Q: What does PBE give for zinc-blende GaBi in F-43m?
A: The atomic volume is 33.6 Å³ per atom.

Task: estimate the PBEsol result for In$_{6}$GaTe$_{6}$Se in R3m (+2% biaxial strain parallel to (0001)).
Answer: atomic volume 28.3 Å³ per atom